Computed values

Calculations on monoclinic Cu<sub>2</sub>SiS<sub>3</sub> with r2SCAN yield a wavenumber of the most intense infrared band of 339 1/cm, a maximum IR mode intensity of 460 km/mol, a total intensity of the IR-active modes of 1781 km/mol and a highest longitudinal-optic (LO) polar mode frequency of 578 1/cm.

Calculations on CsPd2F5 in Imma with r2SCAN and HSE06 yield a wavenumber of the most intense infrared band of 506 1/cm, a maximum IR mode intensity of 508 km/mol, a total intensity of the IR-active modes of 1609 km/mol and a highest longitudinal-optic (LO) polar mode frequency of 570 1/cm.

With r2SCAN, we obtain for YMgO(BO<sub>3</sub>) in Pnma a wavenumber of the most intense infrared band of 1199 1/cm, a maximum IR mode intensity of 1031 km/mol, a total intensity of the IR-active modes of 5306 km/mol and a highest longitudinal-optic (LO) polar mode frequency of 1376 1/cm.

Calculations on V3O7 in Pmmn with r2SCAN+U+rVV10 and HSE06 yield a wavenumber of the most intense infrared band of 589 1/cm, a maximum IR mode intensity of 3447 km/mol, a total intensity of the IR-active modes of 11599 km/mol and a highest longitudinal-optic (LO) polar mode frequency of 1112 1/cm.

With r2SCAN, we obtain for CaAgInF6 in P42nm a wavenumber of the most intense infrared band of 445 1/cm, a maximum IR mode intensity of 379 km/mol, a total intensity of the IR-active modes of 2053 km/mol and a highest longitudinal-optic (LO) polar mode frequency of 522 1/cm.

Calculations on Rb<sub>3</sub>Cr(OH)<sub>6</sub> in R-3c with r2SCAN+U and HSE06 yield a wavenumber of the most intense infrared band of 454 1/cm, a maximum IR mode intensity of 889 km/mol, a total intensity of the IR-active modes of 4259 km/mol and a highest longitudinal-optic (LO) polar mode frequency of 3786 1/cm.

With r2SCAN, we obtain for LiLa(CO<sub>3</sub>)<sub>2</sub> in C2/c a wavenumber of the most intense infrared band of 1383 1/cm, a maximum IR mode intensity of 2412 km/mol, a total intensity of the IR-active modes of 8689 km/mol and a highest longitudinal-optic (LO) polar mode frequency of 1636 1/cm.

With r2SCAN and HSE06, we obtain for Co1 La3 S7 Si1 in P6_3 a wavenumber of the most intense infrared band of 270 1/cm, a maximum IR mode intensity of 1130 km/mol, a total intensity of the IR-active modes of 5586 km/mol and a highest longitudinal-optic (LO) polar mode frequency of 571 1/cm.

With r2SCAN and PBEsol+U, we obtain for Pr2Fe2O3Se2 in I4/mmm a wavenumber of the most intense infrared band of 349 1/cm, a maximum IR mode intensity of 2729 km/mol, a total intensity of the IR-active modes of 7296 km/mol and a highest longitudinal-optic (LO) polar mode frequency of 543 1/cm.

Calculations on BaV(BO<sub>3</sub>)<sub>2</sub> in R-3 with r2SCAN+U and HSE06 yield a wavenumber of the most intense infrared band of 1220 1/cm, a maximum IR mode intensity of 8802 km/mol, a total intensity of the IR-active modes of 14707 km/mol and a highest longitudinal-optic (LO) polar mode frequency of 1418 1/cm.

With r2SCAN+U and HSE06, we obtain for Sr<sub>3</sub>Cr<sub>2</sub>O<sub>8</sub> in P1 a wavenumber of the most intense infrared band of 874 1/cm, a maximum IR mode intensity of 1541 km/mol, a total intensity of the IR-active modes of 9222 km/mol and a highest longitudinal-optic (LO) polar mode frequency of 965 1/cm.

With r2SCAN, we obtain for perovskite potassium magnesium hydride a wavenumber of the most intense infrared band of 622 1/cm, a maximum IR mode intensity of 6881 km/mol, a total intensity of the IR-active modes of 8723 km/mol and a highest longitudinal-optic (LO) polar mode frequency of 1307 1/cm.